Computed values

| Crystal | Symmetry | Theory | Remark | Result |
|---|---|---|---|---|
| L12 Pt3In | Pm-3m | r2SCAN | without LO-TO splitting | highest optical phonon frequency at Γ 182 1/cm |
| monoclinic IrSiS | P2_1/c | HSE06 + spin-orbit coupling | - | σ/τ (undoped, 900 K) 0.00026 ×10¹⁸ per Ω m s |
| orthorhombic Y2Se2S | Cmcm | r2SCAN + spin-orbit coupling | The undoped crystal's own electrons and holes change the coefficient by 10 μV/K or more up to 10¹⁸ per cm³ at 900 K, and the second set's often at heavier doping and lower temperature too. Those values hang on the gap, and on giving electrons and holes the same relaxation time. r2SCAN usually makes a gap too narrow. HSE06 gives these bands a gap of 1.27 eV | intrinsic Seebeck coefficient along the a axis at 600 K -395 uV/K; intrinsic Seebeck coefficient along the a axis at 900 K -310 uV/K; b-axis Seebeck coefficient α_b (undoped, T = 600 K) -219 uV/K; b-axis Seebeck coefficient α_b (undoped, T = 900 K) -178 uV/K; intrinsic c-axis thermopower at 600 K 348 uV/K; intrinsic c-axis thermopower at 900 K 234 uV/K |
| hexagonal Gd3CdAlS7 | P6_3 | r2SCAN and HSE06 | signs depend on the cell's orientation | piezoelectric modulus e14 0.07 C/m2; piezoelectric modulus e15 0.05 C/m2; piezoelectric modulus e31 -0.21 C/m2; piezoelectric modulus e33 -1.04 C/m2 |